Computed values

Compound, Symmetry, System, Functional, Remark, Result
monoclinic Ca6GaMg, "C2/m, monoclinic", "substitutional Li on the Ga site, 1 in 4", DFT-r2SCAN, -, density of states within about 0.4 eV of the Fermi energy 0.849 states/eV per atom
orthorhombic ordered YAs0.75Sb0.25, "Cmmm, orthorhombic", -, DFT-r2SCAN, -, enthalpy of formation -1.71 eV/atom
CrPd3Au, C2/c, "(001) surface, 6.8 Å film", DFT-r2SCAN, not the ground state, workfunction 4.98 eV
tetragonal AgSn4, "P4/nbm, tetragonal", "(101) facet, 8.8 Å film", SOGGA, -, workfunction 4.07 eV
Zr4FeCo, I422, -, DFT-r2SCAN, -, density of states within about 0.4 eV of the Fermi energy 0.936 states/eV per atom
cubic CuTe8V4, "F-43m, cubic", -, DFT-r2SCAN, -, V/N 25.5 Å³ per atom
BeCd4Te5, Imm2, -, DFT-r2SCAN, -, calculated maximum gap around the Fermi energy 1.447 eV; calculated gap between the highest occupied and lowest unoccupied levels 1.447 eV
orthorhombic Lu2O5Zr, "Cmcm, orthorhombic", -, DFT-PBEsol, -, K_0 156 GPa
V3S2, I4/mmm, "sheet, 3 layers", r2SCAN+D3(BJ), -, cleavage energy 0.81 J m⁻²
tetragonal N5TaY4, "I4, tetragonal", -, SCAN+rVV10, -, density of states within about 0.4 eV of the Fermi energy 0.224 states/eV per atom
tetragonal Mg2Rh2Si, "P4/mbm, tetragonal", "neutral vacant Rh site, 40-atom cell, from the pure elements", PET-OMat-S (machine-learned potential), -, formation enthalpy 2.19 eV
AgPd8, -, "(100) thin film, about 8 Å thick ({110} on the underlying cubic axes), with Au for the outermost Pd", DFT-PBEsol, -, mean nearest-neighbour (NN) spacing 2.735 Å; thickness t measured between outermost atomic centres 7.044 Å; d_NN between a substituted site and the rest of the film 2.756 Å
tetragonal AgF6ScTl2, "I4/m, tetragonal", "substitutional Hg on the Tl site, 1 in 6", DFT-PBEsol, "doubtful: the moment doesn't fit the electron count, so bands are partly filled on this k-mesh", net spin magnetic moment per cell 0.889 μB; largest single-site spin moment (m_max) 0.359 μB
orthorhombic Cd3PbSe2Te2, "Pmm2, orthorhombic", -, PET-OMat-S (machine-learned potential), -, V/N 35.7 Å³ per atom
triclinic BaSb, "P-1, triclinic", -, DFT-r2SCAN, -, density of states within about 0.4 eV of the Fermi energy 0.231 states/eV per atom
monoclinic C2Nb2TiW, "Pm, monoclinic", "neutral Ti self-interstitial, 24-atom cell", HSEsol, -, density of states within about 0.4 eV of the Fermi energy 0.336 states/eV per atom
Mo3SnS7Te, P3m1, "Cr substituting for Mo (site 1 of 3), 1 in 9", DFT-r2SCAN, -, density of states within about 0.4 eV of the Fermi energy 0.120 states/eV per atom; net spin magnetic moment per cell 0.021 μB; largest single-site spin moment (m_max) 1.899 μB
orthorhombic NbSiZr, "Pnma, orthorhombic", "(010) facet, 3.6 Å film", DFT-r2SCAN, -, mean nearest-neighbour (NN) spacing 2.592 Å; extent of the slab's atomic coordinates along the surface normal 1.792 Å; shortest interatomic distance 2.561 Å
Pt2Si3, P63/mmc, "Re substituting for Si (4-fold site), 1 in 18", rMS-RPBEl, -, density of states within about 0.4 eV of the Fermi energy 0.339 states/eV per atom
cubic AlIrMgZr, "F-43m, cubic", "(110) facet, 4.5 Å film", DFT-HSE06, doubtful: it includes the strain energy of another functional's geometry, surface energy 1.49 J m⁻²
orthorhombic BiHO6Se2, "Cmc2_1, orthorhombic", "free-standing 2D crystal, 1 layer", r2SCAN+D3(BJ), -, enthalpy of formation -0.96 eV/atom
Fr2NbBr6, Fm-3m, "(110) surface, 11.4 Å film", DFT-PBEsol, -, workfunction 4.25 eV
triclinic Ba9In4N, "P-1, triclinic", "neutral vacant Ba site (3-fold site), 28-atom cell", DFT-r2SCAN, -, average outward relaxation of the first-neighbor shell around the defect 0.201 Å; maximum atomic displacement in the host lattice 0.456 Å
VPtS4, C2/m, "neutral Pt vacancy, 36-atom cell, from the pure elements", DFT-r2SCAN, doubtful: it includes the strain energy of another functional's geometry, formation enthalpy 3.53 eV
rhombohedral Co3PtSc2, "R-3m, rhombohedral", "substitutional Zn on the Co site, 8.33% Zn", DFT-HSE06, -, density of states within about 0.4 eV of the Fermi energy 0.397 states/eV per atom; degree of spin polarisation around E_F -15.53 %; net spin magnetic moment per cell 12.92 μB; largest single-site spin moment (m_max) 1.946 μB
orthorhombic Cd2HgMg2Te5, "Imm2, orthorhombic", "(100) facet, 4.6 Å film", MS0, doubtful: it includes the strain energy of another functional's geometry, surface energy 0.23 J m⁻²
hexagonal Mo2N4NbTi, "P-6m2, hexagonal", "(11-20) facet, 4.3 Å film", r2SCAN+SOC, -, density of states within about 0.2 eV of the Fermi energy 0.691 states/eV per atom
tetragonal Ga2Ru2Sc, "P4/mbm, tetragonal", "(100) facet, 7.0 Å film", DFT-r2SCAN, -, surface energy 2.12 J m⁻²
tetragonal As4Sc5Se, "I4/m, tetragonal", "neutral Sc self-interstitial, 30-atom cell, from the pure elements", DFT-PBEsol, -, formation enthalpy 4.30 eV
orthorhombic Al3Ga4InMn4, "Imm2, orthorhombic", -, DFT-PBEsol, -, V/N 16.0 Å³ per atom
tetragonal As3Y2Zr, "I4/mmm, tetragonal", -, DFT-HSE06, doubtful: it includes the strain energy of another functional's geometry, enthalpy of formation -1.61 eV/atom
Ta3Ga2N, P4132, "(001) surface, 5.2 Å film", DFT-HSE06, doubtful: it includes the strain energy of another functional's geometry, surface energy 2.41 J m⁻²